## Ag$_{3}$LiGe$_{2}$O$_{6}$ (P2$_{1}$)
hybrid DFT (HSE06) results
remark: doubtful: the cell and its end members may not have kept one structure
mixing energy relative to Ag$_{2}$GeO$_{3}$ and Li$_{2}$GeO$_{3}$ in the P212121 structure: 2.803 meV/atom

## LiAgGeO3 (P212121)
SevenNet-0 (machine-learned potential) results
remark: doubtful: the cell and its end members may not have kept one structure
mixing energy relative to Ag$_{2}$GeO$_{3}$ and Li$_{2}$GeO$_{3}$ in the P212121 structure: -6.508 meV/atom